Simulation summary

Within r²SCAN, hexagonal ordered Hf0.5Ti1.5Al (P-6m2) is found to have a calculated band gap of 0.00 eV.
Within r²SCAN, triclinic HfNbRh4B4 (P1) is found to have a calculated band gap of 0.00 eV.
monoclinic MgBe2BP3O12 (C2) was studied in HSE06, where its calculated band gap equals 7.91 eV.
ullmannite-type IrSbS (start: r²SCAN) was studied in GW (G0W0 from r2SCAN), where its calculated band gap equals 1.93 eV.
rhombohedral CsMnVO4 (R-3m) was studied in r2SCAN+U, where its calculated band gap equals 3.25 eV.
Na3GdI6 (C2) was studied in r2SCAN+rVV10, where its calculated band gap equals 2.60 eV.
tetragonal GdBi2O4I (P4/mmm) was studied in PBE, where its calculated band gap equals 1.31 eV.
Within r²SCAN, Rb2Y9Se9 (I4/mmm) is found to have a calculated band gap of 0.00 eV.